First-principles data

* Ta (Im-3m, no. 229), bromine atoms randomly occupying tantalum lattice sites, concentration of 6.0 per 100 host sites: r²SCAN on PBEsol geometries rough share of the projected density of states at the Fermi level (on Ta) 99 %, rough share of the projected density of states at the Fermi level (on Br) 1 %
* Mo (Im-3m, no. 229), indium atoms randomly occupying molybdenum lattice sites, concentration of 3.0 per 100 host sites: r²SCAN on PBEsol geometries rough share of the projected density of states at the Fermi level (on Mo) 99 %, rough share of the projected density of states at the Fermi level (on In) 1 %
* FeSi2 (P4/mmm, no. 123), random vacancies on the Si sublattice, 6.2 per 100 lattice sites, i.e. 9% of the Si sublattice, ferromagnetic initialization: PBEsol (remark: not fully relaxed) rough share of the projected density of states at the Fermi level (on Fe) 84 %, rough share of the projected density of states at the Fermi level (on Si) 16 %
* TaC (Fm-3m), randomly placed Cu atoms on Ta sites, 12.0 per 100 lattice sites, or 24% of the Ta sites: r²SCAN on PBEsol geometries (remark: not fully relaxed) rough share of the projected density of states at the Fermi level (on Ta) 49 %, rough share of the projected density of states at the Fermi level (on C) 26 %, rough share of the projected density of states at the Fermi level (on Cu) 24 %
* MoSi2 (I4/mmm), randomly placed Mo atoms on Si sites, 3.2 per 100 lattice sites, or 5% of the Si sites, begun with parallel moments: PBEsol (remark: relaxed without spin) rough share of the projected density of states at the Fermi level (on Mo) 86 %, rough share of the projected density of states at the Fermi level (on Si) 14 %